Computed values

crystal & system & functional & remark & segregation energy from its most stable form, off the lattice sites beside an empty Si site, in bulk TiSi2 (negative if bound) [eV] \\
\hline
C_Si substitutional defect at the (101) twin boundary in C54-type TiSi2 & Si-site substitution at a distance of 1.2 Å from the boundary plane, 0.80 nm² per solute atom, lattice parameters ordered a < b < c & r²SCAN & not checked against measurements & -0.42 \\